Compound & Space group & System & Theory & Remark & Result \\
\hline
alpha-quartz SiO$_{2}$ & - & Sn-K pair (Sn$_{\mathrm{Si}}$–K$_{\mathrm{i}}$), in the q = +1 charge state & r²SCAN & such values missed their lab check & initial-state chemical shift of the oxygen 1s binding energy for one atom 1.6 Å from the centre of the defect, referenced to the perfect lattice 1.05 eV; initial-state chemical shift of the oxygen 1s binding energy for one atom 1.8 Å from the centre of the defect, referenced to the perfect lattice 0.92 eV; initial-state chemical shift of the oxygen 1s binding energy for one atom 2.3 Å from the centre of the defect, referenced to the perfect lattice 0.89 eV; initial-state chemical shift of the silicon 2p binding energy for one atom 2.7 Å from the centre of the defect, referenced to the perfect lattice 0.90 eV; initial-state ΔE$_{B}$(O 1s) w.r.t. perfect crystal (avg. of 2 atoms at r = 3.1 Å from defect center, lower-valued of 2 site types at this r) 1.02 eV; O 1s BE shift vs. defect-free bulk in the initial-state approximation (single atom 3.1 Å from the defect centre, higher-valued of 2 environments at this distance) 1.13 eV \\
monoclinic HfO$_{2}$ & P2$_{1}$/c, monoclinic & Lu-Ti pair (Lu$_{\mathrm{Hf}}$–Ti$_{\mathrm{Hf}}$), in the q = -1 charge state & r²SCAN & such values missed their lab check & O 1s BE shift vs. defect-free bulk in the initial-state approximation (single atom 4.1 Å from the defect centre, higher-valued of 2 environments at this distance) -0.30 eV \\
O4 Si1 Zr1 & I4$_{1}$/amd, tetragonal & Y-vacancy pair (Y$_{\mathrm{Zr}}$–V$_{\mathrm{O}}$), in the q = +1 charge state & r²SCAN & such values missed their lab check & O 1s binding-energy shift from the defect-free crystal in the initial-state approximation (average of 2 atoms 3.3 Å from the defect center) 0.40 eV; O 1s binding-energy shift from the defect-free crystal in the initial-state approximation (average of 2 atoms 3.4 Å from the defect center) 0.17 eV; initial-state chemical shift of the silicon 2p binding energy for one atom 3.5 Å from the centre of the defect, referenced to the perfect lattice 0.71 eV; initial-state chemical shift of the oxygen 1s binding energy for one atom 3.6 Å from the centre of the defect, referenced to the perfect lattice 0.76 eV; initial-state chemical shift of the oxygen 1s binding energy for one atom 3.9 Å from the centre of the defect, referenced to the perfect lattice 0.46 eV; initial-state chemical shift of the oxygen 1s binding energy for one atom 4.5 Å from the centre of the defect, referenced to the perfect lattice 0.41 eV \\
hexagonal La2O3 & P-3m1 & Hf on La's site next to Sr on La's site, charge -2, on the O site with 4 La at 2.37 to 2.45 Å & r²SCAN & such values missed their lab check & initial-state chemical shift of the oxygen 1s binding energy for one atom 3.5 Å from the centre of the defect, referenced to the perfect lattice 0.13 eV; initial-state O 1s BE shift vs. pristine bulk (one atom at 3.9 Å from the defect center, lower-valued of 2 distinct environments there) -0.42 eV; O 1s BE shift vs. defect-free bulk in the initial-state approximation (single atom 3.9 Å from the defect centre, higher-valued of 2 environments at this distance) 0.08 eV; initial-state chemical shift of the oxygen 1s binding energy for one atom 5.2 Å from the centre of the defect, referenced to the perfect lattice -0.34 eV \\
β-Ga$_{2}$O$_{3}$ & - & Hf-Zn pair (Hf$_{\mathrm{Ga}}$–Zn$_{\mathrm{Ga}}$), charge state 0, at the Ga site coordinated by 6 O at 1.94–2.07 Å & r²SCAN & such values missed their lab check & initial-state chemical shift of the oxygen 1s binding energy for one atom 1.3 Å from the centre of the defect, referenced to the perfect lattice 0.00 eV; initial-state chemical shift of the oxygen 1s binding energy for one atom 1.6 Å from the centre of the defect, referenced to the perfect lattice -0.20 eV; initial-state chemical shift of the oxygen 1s binding energy for one atom 2.4 Å from the centre of the defect, referenced to the perfect lattice -0.37 eV; initial-state chemical shift of the oxygen 1s binding energy for one atom 2.5 Å from the centre of the defect, referenced to the perfect lattice -0.29 eV; initial-state chemical shift of the oxygen 1s binding energy for one atom 2.6 Å from the centre of the defect, referenced to the perfect lattice 0.29 eV; initial-state chemical shift of the oxygen 1s binding energy for one atom 2.7 Å from the centre of the defect, referenced to the perfect lattice 0.00 eV \\
Hf1 O4 Zr1 & Pc, monoclinic & La-N pair (La$_{\mathrm{Zr}}$–N$_{\mathrm{O}}$), +2 charge state, polar o-phase, Hf and Zr ordered on alternate (001) planes, O site with O–Hf = 2.04–2.13 Å (×2) and O–Zr = 2.17 Å (×1) & r²SCAN & such values missed their lab check & O 1s BE shift vs. defect-free bulk in the initial-state approximation (single atom 3.8 Å from the defect centre, higher-valued of 2 environments at this distance) 0.55 eV; initial-state chemical shift of the oxygen 1s binding energy for one atom 4.1 Å from the centre of the defect, referenced to the perfect lattice 0.15 eV; initial-state chemical shift of the oxygen 1s binding energy for one atom 4.4 Å from the centre of the defect, referenced to the perfect lattice 0.52 eV; initial-state chemical shift of the oxygen 1s binding energy for one atom 4.6 Å from the centre of the defect, referenced to the perfect lattice 0.54 eV \\
cubic Y2O3 & Ia-3 & Sc on Y's site, charge 0, on the Y site with 6 O at 2.28 Å & r²SCAN & such values missed their lab check & O 1s binding-energy shift from the defect-free crystal in the initial-state approximation (average of 6 atoms 2.2 Å from the defect center) -0.01 eV; O 1s binding-energy shift from the defect-free crystal in the initial-state approximation (average of 6 atoms 4.3 Å from the defect center) 0.02 eV \\
rutile GeO2 & P42/mnm & Sb on Ge's site next to a vacancy of O, charge +1 & r²SCAN & such values missed their lab check & initial-state chemical shift of the oxygen 1s binding energy for one atom 4.4 Å from the centre of the defect, referenced to the perfect lattice 0.67 eV \\